We ran r²SCAN on an In atom (bonded to 6 O; 2.72 Å from the defect) at interstitial H (charge +1; as a hydroxyl; nearest metals Ga at 2.4 Å, In at 2.7 Å, Ga at 2.8 Å, Zn at 2.9 Å and Ga at 2.9 Å) in amorphous InGaZnO₄ with a low mass density of 5.53 g cm⁻³ (remark: such values missed their lab check, which had only other elements; a learned potential made the glass; the sign means little, as η is near 1) and found that its ¹¹⁵In NMR quadrupolar coupling parameter C_Q is 134 MHz and its η_Q is 0.93.